[r2SCAN] ordered Hf0.25Zr0.75O2 (I-42m) (remark: doubtful: it includes the strain energy of another functional's geometry): energy of mixing from ZrO2 and HfO2 in the P42/nmc structure = 0.799 meV/atom